{"formula": "Hf2ZrSe6", "sg": "C2/m", "case": "sheet, 1 layer", "xc": "PBE+D3(BJ)", "electron affinity (EA) [eV]": 5.03}
{"formula": "BiSbSe₂Te", "sg": "R3m", "case": "sheet, thickness of 2 layers", "xc": "r²SCAN+D3(BJ)", "electron affinity (EA) [eV]": 4.67}
{"formula": "BiCuSeO(100)", "sg": "P4/nmm", "case": "7.9 Å thick film", "xc": "r2SCAN meta-GGA", "electron affinity (EA) [eV]": 3.71}
{"formula": "TeSe₅(100)", "sg": "C2", "case": "5.3 Å thick film", "xc": "DFT (PBEsol)", "electron affinity (EA) [eV]": 5.37}
{"formula": "ordered W₀.₅Mo₀.₅Se₁.₅Te₀.₅", "sg": "C2/m", "case": "sheet, thickness 1 layer", "xc": "PBE+D3(BJ)", "remark": "doubtful", "electron affinity (EA) [eV]": 3.91}
{"formula": "ZnGa₂S₄", "case": "(101) film, thickness ≈ 9 Å, indices referred to the ordered cell, Te substituted for the outermost S", "xc": "DFT-LDA", "electron affinity (EA) [eV]": 4.20}
{"formula": "TlI", "sg": "Cmcm", "case": "sheet, thickness of 2 layers", "xc": "r²SCAN+rVV10", "electron affinity (EA) [eV]": 2.62, "measured": "TlI (Cmcm): electron affinity 3 eV (p-type)"}
{"formula": "Sn2GeSiO8", "sg": "Cmm2", "case": "(100) surface, 9.6 Å film", "xc": "SCAN", "electron affinity (EA) [eV]": 6.06}
{"formula": "BN", "sg": "P6̄m2", "case": "sheet, thickness 1 layer", "xc": "PW91", "electron affinity (EA) [eV]": 1.26, "measured": "BN (cubic, F-43m): electron affinity -0.3 eV"}
{"formula": "ordered Ga₀.₇₅Al₀.₂₅P₀.₅As₀.₅(010)", "sg": "Cm", "case": "9.8 Å thick film", "xc": "r2SCAN meta-GGA", "electron affinity (EA) [eV]": 4.34}
{"formula": "CsCl", "case": "(110) film, around 14 angstroms thick, outermost chlorine swapped out for bromine", "xc": "PBE0+D3(BJ)-ATM", "electron affinity (EA) [eV]": 0.59}
{"formula": "AgCuCl₂(112̄0)", "sg": "P3m1", "case": "7.9 Å thick film", "xc": "DFT (PBEsol)", "electron affinity (EA) [eV]": 4.20}
{"formula": "ordered K₀.₅Li₀.₅AuS(010)", "sg": "Amm2", "case": "11.7 Å thick film", "xc": "DFT (PBEsol)", "remark": "doubtful: the cells may differ in a second way, such as a distortion that only some of them made, so their differences needn't come from the stated change", "electron affinity (EA) [eV]": 2.77}
{"formula": "SnPbGe2", "sg": "P3m1", "case": "(11-20) surface, 4.5 Å film", "xc": "PBE+D3", "electron affinity (EA) [eV]": 4.33}
{"formula": "Li₄C₂PN₃(110)", "sg": "Amm2", "case": "8.0 Å thick film", "xc": "DFT (PBEsol)", "electron affinity (EA) [eV]": 1.89}
{"formula": "SnGeS4", "case": "neutral Sn vacancy in a sheet, 24-atom cell", "xc": "LAK", "electron affinity (EA) [eV]": 4.49}
{"formula": "galena (PbS)", "case": "(001)-oriented surface, 18.0 Å thick film", "xc": "DFT (PBEsol)", "electron affinity (EA) [eV]": 3.53, "measured": "PbS (Fm-3m): electron affinity 4.6 eV (300 K)"}
{"formula": "GeSiN₂O(001)", "sg": "P2₁", "case": "9.6 Å thick film", "xc": "DFT (PBEsol)", "electron affinity (EA) [eV]": 3.85}
{"formula": "hexagonal CdTe(112̄0)", "sg": "P6₃mc", "case": "9.2 Å thick film", "xc": "DFT (PBEsol)", "electron affinity (EA) [eV]": 3.74, "measured": "CdTe (zinc blende, F-43m): electron affinity 4.28 eV (300 K)"}
{"formula": "TiSn₂S₆", "case": "sheet", "xc": "rev-vdW-DF2", "electron affinity (EA) [eV]": 5.97}
{"formula": "ordered BiSbSe₀.₅Te₂.₅", "case": "neutral Te vacancy (next to 2 Bi and 1 Sb) in a sheet, 20-atom simulation cell", "xc": "DFT (PBEsol)", "remark": "doubtful", "electron affinity (EA) [eV]": 4.42}
{"formula": "ordered MgS₀.₅Se₀.₅(112̄0)", "sg": "P3m1", "case": "12.5 Å thick film", "xc": "PW91", "electron affinity (EA) [eV]": 3.38}
{"formula": "SiO2", "case": "(110) film, about 12 Å thick, with Se for the outermost O", "xc": "DFT (PBE)", "electron affinity (EA) [eV]": 3.88}
{"formula": "AlN", "case": "(001) film, around 10 angstroms thick, outermost aluminum swapped out for indium", "xc": "DFT (PBEsol)", "electron affinity (EA) [eV]": 1.65}
{"formula": "CaMnO3", "sg": "Pnma", "case": "(100) surface, 5.3 Å film", "xc": "LAK", "remark": "not the ground state", "electron affinity (EA) [eV]": 4.54}
{"formula": "ordered Cd₀.₅Hg₀.₅S₀.₅Te₀.₅(112̄0)", "sg": "P3m1", "case": "4.4 Å thick film", "xc": "DFT (PBEsol)", "electron affinity (EA) [eV]": 3.76}
{"formula": "GeBi₂Te₄", "sg": "R3̄m", "case": "sheet, thickness 1 layer", "xc": "HSE06 hybrid DFT", "electron affinity (EA) [eV]": 4.13}
{"formula": "ordered Cd₀.₂₅Zn₀.₇₅S", "case": "(11-20) film, thickness ≈ 8 Å, indices referred to the ordered cell, Te substituted for the outermost S", "xc": "HSE06@PBE", "electron affinity (EA) [eV]": 3.48}
{"formula": "LiAsSe₂(110)", "sg": "C2/m", "case": "5.4 Å thick film", "xc": "DFT (PBEsol)", "electron affinity (EA) [eV]": 4.76}
{"formula": "β-GaSe", "sg": "P63/mmc", "case": "sheet, 4 layers", "xc": "optB86b-vdW", "electron affinity (EA) [eV]": 4.31, "measured": "GaSe (phase not stated): electron affinity 3.35 eV"}
{"formula": "double perovskite MgLa₂TiO₆(010)", "case": "11.1 Å thick film", "xc": "DFT-LDA", "electron affinity (EA) [eV]": 3.17}
{"formula": "WZ InP(101̄0)", "case": "10.9 Å thick film", "xc": "HSE06@PBE", "electron affinity (EA) [eV]": 4.01, "measured": "InP (zincblende, F-43m): electron affinity 4.35 eV (300 K)"}